DFT results

Task: estimate the r2SCAN+rVV10 result for C12H11N3O3 [P-1].
Answer: density of states effective mass for electrons 6.4 m0, CB effective density of states at 300 K 4e+20 cm^-3, CB1–CB2 separation 0.15 eV, m$_h$* 2.8 m0, density of states effective mass of holes 4.1 m0 and hole effective density of states (Nv) at 300 K 2.1e+20 cm^-3

Task: estimate the r2SCAN meta-GGA result for Ti$_2$Co$_2$BiSb [Pm, #6].
Answer: ΔE(VB1–VB2) 0.00 eV

Task: estimate the r2SCAN meta-GGA result for Ba$_2$InGa$_4$Sn$_3$ [P$\bar{4}$m2, #115].
Answer: imaginary part of the interband dielectric function at 0.5 eV 62, imaginary part of the interband dielectric function at 0.75 eV 39, imaginary part of the interband dielectric function at 1 eV 25, imaginary part of the interband dielectric function at 1.25 eV 19, imaginary part of the interband dielectric function at 1.5 eV 20 and imaginary part of the interband dielectric function at 2 eV 28

Q: What does r2SCAN meta-GGA give for Y$_6$Ag$_5$Al [Cmmm, #65] (remark: metallic, and in good metals electrons carry most of the heat)?
A: The Pugh ratio (K/G) is 2.31, the v$_l$ is 4.19 km s⁻¹, the transverse sound velocity is 2.19 km s⁻¹, the mean sound speed is 2.45 km s⁻¹, the θ$_{Debye}$ is 254 K and the minimal lattice thermal conductivity (k$_{min}$) is 0.58 W m-1 K-1.

Task: estimate the r2SCAN+U+rVV10 shifted to the HSE06 gap result for MgMnBr$_4$ [P2/m, #10].
Answer: direct absorption onset at α = 1 μm⁻¹ 5.09 eV, calculated excess of the optical onset over the energy gap 0.62 eV, direct absorption onset at α = 10 μm⁻¹ 5.85 eV, α at 589 nm (direct transitions only) 0.00 per μm and ideal solar cell efficiency η (thickness L = 0.5 μm, direct absorption) 0.0 %

Q: What does r2SCAN meta-GGA give for LaSc$_2$Ag [P4mm, #99]?
A: The 4d-projected electron count per Ag site in the occupied bands is 9.7 and the centroid of the occupied Ag 4d PDOS (E$_F$ = 0) is -5.19 eV.

Q: What does r2SCAN meta-GGA give for MoPd6Pt [Amm2]?
A: The calculated bandgap is 0.0 eV.

Task: estimate the r2SCAN meta-GGA result for Na4AgAuAs2 [C2/m].
Answer: calculated smallest valence-to-conduction band separation at the same k-point 0.83 eV and calculated energy gap including spin-orbit interaction 0.71 eV

Q: What does r2SCAN meta-GGA give for NbRhP$_2$ [Pnma, #62]?
A: The imaginary part of the interband dielectric function at 0.5 eV is 58, the imaginary part of the interband dielectric function at 0.75 eV is 40, the imaginary part of the interband dielectric function at 1 eV is 34, the imaginary part of the interband dielectric function at 1.25 eV is 23, the imaginary part of the interband dielectric function at 1.5 eV is 17 and the imaginary part of the interband dielectric function at 2 eV is 15.

Q: What does r2SCAN meta-GGA give for RaNb$_2$F$_{11}$ [Ibam, #72]?
A: The current spin polarisation P is 100 %.

Q: What does r2SCAN meta-GGA give for V2CuGa [Pmmm]?
A: The imaginary part of the interband dielectric function at 3 eV is 19 and the imaginary part of the interband dielectric function at 5 eV is 9.4.

Q: What does r2SCAN+rVV10 give for C$_6$H$_6$B$_2$O$_4$F$_2$ [P$\bar{1}$, #2]?
A: The 2p-projected electron count per O site in the occupied bands is 4.9, the band center ε_2p − E$_{VBM}$ of occupied O states is -4.43 eV, the 2p-projected electron count per F site in the occupied bands is 5.3 and the band center ε_2p − E$_{VBM}$ of occupied F states is -5.60 eV.

Task: estimate the r2SCAN meta-GGA result for YbGa$_2$H$_2$ [P$\bar{3}$m1, #164].
Answer: N(E$_F$) 0.12 per eV per atom

Task: estimate the r2SCAN meta-GGA result for SnV$_2$O$_6$ [C2/m, #12].
Answer: N(E$_F$) 0.19 per eV per atom

Task: estimate the r2SCAN+rVV10 result for Ba11Cd6Sb12 [C2/m].
Answer: Pugh ratio (K/G) 1.53, v$_l$ 3.35 km s⁻¹, transverse sound velocity 1.98 km s⁻¹, mean sound speed 2.20 km s⁻¹, θ$_{Debye}$ 198 K and minimal lattice thermal conductivity (k$_{min}$) 0.37 W m-1 K-1

Task: estimate the r2SCAN meta-GGA result for KBa$_2$ReO$_6$ [P2$_1$/c, #14].
Answer: volume per atom 16 Å³ per atom